Computed values

- Na2SrMnV2O8 (P21/c, no. 14): r²SCAN avg. E_bind of Na in the lattice 2.76 eV/atom, (V_filled − V_empty)/V_empty for Na insertion 8.7 %, mean deinsertion voltage from the starting composition to the Na-free host 2.76 V, energy above competing phases after complete Na removal 10 meV atom⁻¹, hull distance of the fully Na-depleted structure 10 meV atom⁻¹
- Na2Mn2As2O7(AsO4) (C2, no. 5), element: Na: PBE+U avg. E_bind of Na in the lattice 4.18 eV/atom, mean deinsertion voltage from the starting composition to the Na-free host 4.18 V, (V_filled − V_empty)/V_empty for Na insertion 8.7 %
- NaMnB2O5 (C2/c, no. 15), element: Na: r²SCAN avg. E_bind of Na in the lattice 3.46 eV/atom, mean deinsertion voltage from the starting composition to the Na-free host 3.46 V, (V_filled − V_empty)/V_empty for Na insertion 15.7 %, energy above competing phases after complete Na removal 87 meV atom⁻¹, average voltage for full Na extraction 3.46 V
- pyroxene NaMnGe2O6, element: Na: r²SCAN avg. E_bind of Na in the lattice 3.56 eV/atom, mean deinsertion voltage from the starting composition to the Na-free host 3.56 V, (V_filled − V_empty)/V_empty for Na insertion 8.1 %, energy above competing phases after complete Na removal 123 meV atom⁻¹, average voltage for full Na extraction 3.56 V
- Na5Mn24O48 (P4/m, no. 83), element: Na: r²SCAN avg. E_bind of Na in the lattice 2.90 eV/atom, mean deinsertion voltage from the starting composition to the Na-free host 2.90 V, (V_filled − V_empty)/V_empty for Na insertion 1.1 %, energy above competing phases after complete Na removal 15 meV atom⁻¹, largest linear strain after removal of all sodium 0.7 %
- NaTi2VO6 (C2/m, no. 12), element: Na: r²SCAN+U avg. E_bind of Na in the lattice 2.26 eV/atom, mean deinsertion voltage from the starting composition to the Na-free host 2.26 V, (V_filled − V_empty)/V_empty for Na insertion 2.5 %, energy above competing phases after complete Na removal 42 meV atom⁻¹, largest linear strain after removal of all sodium 1.2 %
- Na2Mn2O(AsO4)2 (Cm, no. 8), element: Na: r²SCAN+U avg. E_bind of Na in the lattice 3.91 eV/atom, mean deinsertion voltage from the starting composition to the Na-free host 3.91 V, (V_filled − V_empty)/V_empty for Na insertion 2.6 %, energy above competing phases after complete Na removal 164 meV atom⁻¹, average voltage for full Na extraction 3.91 V
- NaLaNiMoO6 (R3, no. 146), element: Na: r²SCAN+U avg. E_bind of Na in the lattice 4.53 eV/atom, mean deinsertion voltage from the starting composition to the Na-free host 4.53 V, (V_filled − V_empty)/V_empty for Na insertion -0.4 %, energy above competing phases after complete Na removal 197 meV atom⁻¹, largest linear strain after removal of all sodium 3.3 %